Simulation summary

| Crystal | Space group | Case | Functional | Remark | Average volume per atom [Å³ per atom] |
|---|---|---|---|---|---|
| Al2Be8CoIr | P-4m2 | at a pressure of 6 GPa | PET-MAD-S 1.6 (machine-learned potential) | - | 9 |
| As2Co2Y | I4/mmm | - | GGA-PBEsol | - | 15 |
| Ir3La2PdSi4 | P-4m2 | - | SevenNet-0 (machine-learned potential) | - | 18 |
| SrTl2MoWO8 | R3m | - | GGA-PBEsol | - | 17 |
| CoCuNi2Pd4 | P4mm | -1% biaxial strain parallel to (001) | HSE | doubtful: it relaxed to a cell whose proportions differ from the given one's by over 8% | 14 |
| AgAu3La4 | Pmm2 | - | r²SCAN | - | 28 |
| CaMg2AsSb | P3m1 | - | GGA-PBEsol | - | 25 |
| Pb3Si13 | R3m | at a pressure of 4 GPa | CHGNet 0.3.0 (machine-learned potential) | - | 22 |